Computed values

PtRhGe [F-43m], neutral Pt_Rh center, 24-atom supercell, elemental reference states | rev-vdW-DF2 (remark: doubtful: it includes the strain energy of another functional's geometry) | defect formation energy 0.08 eV
BiPdYb [F-43m], neutral Yb_i center, 24-atom supercell, elemental reference states | DFT-HSE06 (remark: doubtful: it includes the strain energy of another functional's geometry) | defect formation energy -0.74 eV
ScCoCuIn [F-43m], neutral Cu-on-Sc antisite, 32-atom cell, from the pure elements | MACE-MPA-0 (machine-learned potential) | defect formation energy 1.73 eV
LuSBr [Pmmn], neutral Br_S center, 24-atom supercell, elemental reference states | DFT-PBEsol (remark: doubtful: it includes the strain energy of another functional's geometry) | defect formation energy 1.41 eV
Ge2Bi3SbTe8 [P1], neutral Te_Bi center (site 1 of 3), 28-atom supercell, elemental reference states | DFT-r2SCAN (remark: doubtful: it includes the strain energy of another functional's geometry) | defect formation energy 1.39 eV
Mn5CuS8 [F-43m], neutral Cu_i center, 28-atom supercell, elemental reference states | DFT-PBEsol | defect formation energy 1.34 eV
CuPt2Mo4Nb [P-4m2], neutral Nb_Pt center, 32-atom supercell, elemental reference states | PET-OMat-S (machine-learned potential) | defect formation energy 1.18 eV
HfTiSi [P31m], neutral Si vacancy (next to 6 Hf and 3 Ti), 27-atom cell, from the pure elements | DFT-HSE06 (remark: doubtful: it includes the strain energy of another functional's geometry) | defect formation energy 4.35 eV
Co4Ir [I4/mmm], neutral H_i center, Co-rich limit, 25-atom supercell | optPBE-vdW (remark: doubtful: it includes the strain energy of another functional's geometry) | defect formation energy 0.48 eV
Zn4Y3Mg [R-3m], neutral Y_Mg center, 32-atom supercell, elemental reference states | PET-MAD-S 1.6 (machine-learned potential) | defect formation energy -0.12 eV
Y3AsS2 [Immm], neutral S_i center, 30-atom supercell, elemental reference states | DFT-PBEsol | defect formation energy 1.48 eV
Zn2HgTe3 [Pm], neutral V_Zn center (site 3 of 4), 24-atom supercell, elemental reference states | DFT (LDA) | defect formation energy 1.80 eV
CuNi3Y2 [P6_3/mmc], neutral V_Ni center, 36-atom supercell, elemental reference states | DFT-HSE06 (remark: doubtful: it includes the strain energy of another functional's geometry) | defect formation energy 2.02 eV
Mg7Ba6 [R-3m], neutral V_Ba center (14-fold site), Mg-rich limit, 26-atom supercell | DFT-r2SCAN | defect formation energy 0.80 eV
Pd7Ca [Fm-3m], neutral V_Pd center (next to 2 Ca and 10 Pd), Pd-rich limit, 32-atom supercell | DFT-HSE06 (remark: doubtful: it includes the strain energy of another functional's geometry) | defect formation energy 0.99 eV
Sc3In2Al3N8 [P2/m], neutral In vacancy (site 2 of 2), 32-atom cell, from the pure elements | r2SCAN+rVV10 | defect formation energy 5.19 eV
GaZn3Pd4Ba2 [P-4m2], neutral Ga_i center, 30-atom supercell, elemental reference states | SG4 (remark: doubtful: it includes the strain energy of another functional's geometry) | defect formation energy 0.50 eV
BaPt4In [F-43m], neutral In-on-Pt antisite, 24-atom cell, from the pure elements | DFT-HSE06 (remark: doubtful: it includes the strain energy of another functional's geometry) | defect formation energy 0.23 eV
PNO [I2_12_12_1], neutral V_P center, 48-atom supercell, elemental reference states | vdW-DF (remark: doubtful: it includes the strain energy of another functional's geometry) | defect formation energy 7.05 eV
NaCoNi2O6 [C2/m], neutral O vacancy (site 1 of 2), 30-atom cell, from the pure elements | DFT (LDA) (remark: doubtful: it includes the strain energy of another functional's geometry) | defect formation energy 2.58 eV
CoTaSi [Pnma], neutral V_Ta center, 24-atom supercell, elemental reference states | MS0 (remark: doubtful: it includes the strain energy of another functional's geometry) | defect formation energy 3.77 eV
RhFe2Zr3 [P4/mmm], neutral V_Rh center, 24-atom supercell, elemental reference states | DFT-PBEsol | defect formation energy 2.17 eV
NiRhZrMg [F-43m], neutral Rh_Zr center, 32-atom supercell, elemental reference states | DFT-PBEsol | defect formation energy 1.53 eV
Ti2PbBaO6 [Amm2], neutral Pb_Ti center, 30-atom supercell, elemental reference states | DFT-PBEsol | defect formation energy 7.79 eV